DFT results

Calculations on C6H4LiNO3 (C2/c) with r²SCAN+rVV10 yield an avg. on-site spring constant k of Li of 78 N/m, an avg. on-site spring constant k of C of 814 N/m, an avg. on-site spring constant k of O of 386 N/m, an avg. on-site spring constant k of N of 820 N/m and an avg. on-site spring constant k of H of 231 N/m.
Calculations on CuCl-IV with r2SCAN yield an avg. on-site spring constant k of Cu of 45 N/m and an avg. on-site spring constant k of Cl of 82 N/m.
Calculations on Ga2Ti7O6 (C2/m) with r2SCAN yield an avg. on-site spring constant k of Ga of 152 N/m, an avg. on-site spring constant k of Ti of 220 N/m and an avg. on-site spring constant k of O of 201 N/m.
With r²SCAN+rVV10, we obtain for Ba2ZnBiP (P21/m, no. 11) an avg. on-site spring constant k of Ba of 59 N/m, an avg. on-site spring constant k of Zn of 87 N/m, an avg. on-site spring constant k of Bi of 66 N/m and an avg. on-site spring constant k of P of 105 N/m.
Calculations on SrCo2(PO4)2 (P-1, no. 2) with r²SCAN+U yield an avg. on-site spring constant k of Sr of 108 N/m, an avg. on-site spring constant k of Co of 207 N/m, an avg. on-site spring constant k of P of 1009 N/m and an avg. on-site spring constant k of O of 340 N/m.
With r²SCAN+rVV10, we obtain for Tl2CdBr4 (Pbam, no. 55) an avg. on-site spring constant k of Tl of 26 N/m, an avg. on-site spring constant k of Cd of 68 N/m and an avg. on-site spring constant k of Br of 45 N/m.
Calculations on Ti5Si3 (P63/mcm) with r2SCAN yield an avg. on-site spring constant k of Ti of 180 N/m and an avg. on-site spring constant k of Si of 179 N/m.
Calculations on KTeOF3 (P21, no. 4) with r2SCAN yield an avg. on-site spring constant k of K of 38 N/m, an avg. on-site spring constant k of Te of 525 N/m, an avg. on-site spring constant k of O of 250 N/m and an avg. on-site spring constant k of F of 106 N/m.
With r2SCAN, we obtain for Sr2PtSbO6 (C2/m, no. 12) an avg. on-site spring constant k of Sr of 110 N/m, an avg. on-site spring constant k of Pt of 452 N/m, an avg. on-site spring constant k of Sb of 523 N/m and an avg. on-site spring constant k of O of 207 N/m.
With r2SCAN, we obtain for Ag3PtF7 (Cm, no. 8) an avg. on-site spring constant k of Ag of 67 N/m, an avg. on-site spring constant k of Pt of 822 N/m and an avg. on-site spring constant k of F of 129 N/m.
With r²SCAN+U+rVV10, we obtain for alpha-CrF4 an avg. on-site spring constant k of Cr of 604 N/m and an avg. on-site spring constant k of F of 178 N/m.
Calculations on BiScTeO6 (P-31c, no. 163) with r2SCAN yield an avg. on-site spring constant k of Bi of 133 N/m, an avg. on-site spring constant k of Sc of 264 N/m, an avg. on-site spring constant k of Te of 714 N/m and an avg. on-site spring constant k of O of 201 N/m.
With r2SCAN, we obtain for SrAg2SnS4 (I222, no. 23) an avg. on-site spring constant k of Ag of 57 N/m, an avg. on-site spring constant k of Sr of 37 N/m, an avg. on-site spring constant k of Sn of 236 N/m and an avg. on-site spring constant k of S of 110 N/m.
Calculations on Tb2Pd2Pb (P4/mbm, no. 127) with r2SCAN yield an avg. on-site spring constant k of Tb of 84 N/m, an avg. on-site spring constant k of Pd of 71 N/m and an avg. on-site spring constant k of Pb of 64 N/m.
Calculations on β1-Cu3Al (Fm-3m, no. 225) with r2SCAN yield an avg. on-site spring constant k of Cu of 107 N/m and an avg. on-site spring constant k of Al of 127 N/m.
With r2SCAN, we obtain for ordered Sn0.25Ge0.5Si0.25 (I-42d, no. 122) an avg. on-site spring constant k of Sn of 163 N/m, an avg. on-site spring constant k of Ge of 175 N/m and an avg. on-site spring constant k of Si of 191 N/m.
Calculations on wurtzite GaN (P63mc, no. 186) with r2SCAN yield an avg. on-site spring constant k of Ga of 303 N/m and an avg. on-site spring constant k of N of 310 N/m.
With r2SCAN, we obtain for MnSc2S4 (C2/m, no. 12) an avg. on-site spring constant k of Mn of 68 N/m, an avg. on-site spring constant k of Sc of 142 N/m and an avg. on-site spring constant k of S of 116 N/m.
Calculations on TlInS2-III (P63/mmc) with r2SCAN yield an avg. on-site spring constant k of Tl of 25 N/m, an avg. on-site spring constant k of In of 111 N/m and an avg. on-site spring constant k of S of 85 N/m.
Calculations on PbErCuSe3 (Pnma, no. 62) with r2SCAN yield an avg. on-site spring constant k of Pb of 33 N/m, an avg. on-site spring constant k of Er of 111 N/m, an avg. on-site spring constant k of Cu of 56 N/m and an avg. on-site spring constant k of Se of 93 N/m.
With r²SCAN+rVV10, we obtain for InAsS (P21/m, no. 11) an avg. on-site spring constant k of In of 97 N/m, an avg. on-site spring constant k of As of 120 N/m and an avg. on-site spring constant k of S of 93 N/m.
With r2SCAN, we obtain for TaNbO5 (Cc, no. 9) an avg. on-site spring constant k of Ta of 484 N/m, an avg. on-site spring constant k of Nb of 581 N/m and an avg. on-site spring constant k of O of 236 N/m.
With r2SCAN, we obtain for Ag2HgSiSe2S2 (Fmm2) an avg. on-site spring constant k of Ag of 47 N/m, an avg. on-site spring constant k of Hg of 58 N/m, an avg. on-site spring constant k of Si of 245 N/m, an avg. on-site spring constant k of Se of 129 N/m and an avg. on-site spring constant k of S of 139 N/m.
Calculations on Bi2O2(SeO4) (Ccce, no. 68) with r2SCAN yield an avg. on-site spring constant k of Bi of 149 N/m, an avg. on-site spring constant k of Se of 859 N/m and an avg. on-site spring constant k of O of 199 N/m.
Calculations on BaNb7O9 (P4/mmm, no. 123) with r2SCAN yield an avg. on-site spring constant k of Ba of 84 N/m, an avg. on-site spring constant k of Nb of 280 N/m and an avg. on-site spring constant k of O of 193 N/m.
Calculations on Tl2Sr3I8 (C2/m, no. 12) with r²SCAN+rVV10 yield an avg. on-site spring constant k of Tl of 22 N/m, an avg. on-site spring constant k of Sr of 67 N/m and an avg. on-site spring constant k of I of 36 N/m.
With r²SCAN+rVV10, we obtain for TlSb3F18 (P-3, no. 147) an avg. on-site spring constant k of Tl of 252 N/m, an avg. on-site spring constant k of Sb of 786 N/m and an avg. on-site spring constant k of F of 165 N/m.
Calculations on GdMoN3 (C2/c) with r2SCAN yield an avg. on-site spring constant k of Gd of 166 N/m, an avg. on-site spring constant k of Mo of 711 N/m and an avg. on-site spring constant k of N of 259 N/m.
With r2SCAN, we obtain for GdVO4 (P4/nbm, no. 125) an avg. on-site spring constant k of Gd of 185 N/m, an avg. on-site spring constant k of V of 685 N/m and an avg. on-site spring constant k of O of 223 N/m.
Calculations on C8H4MnO4 (P2/c, no. 13) with r²SCAN+rVV10 yield an avg. on-site spring constant k of Mn of 149 N/m, an avg. on-site spring constant k of H of 230 N/m, an avg. on-site spring constant k of C of 792 N/m and an avg. on-site spring constant k of O of 405 N/m.
With r²SCAN+U, we obtain for BaDyFe4O7 (P1, no. 1) an avg. on-site spring constant k of Ba of 82 N/m, an avg. on-site spring constant k of Dy of 216 N/m, an avg. on-site spring constant k of Fe of 198 N/m and an avg. on-site spring constant k of O of 166 N/m.
With r²SCAN+U, we obtain for NaTl2CrF6 (Fm-3m, no. 225) an avg. on-site spring constant k of Na of 59 N/m, an avg. on-site spring constant k of Tl of 35 N/m, an avg. on-site spring constant k of Cr of 441 N/m and an avg. on-site spring constant k of F of 100 N/m.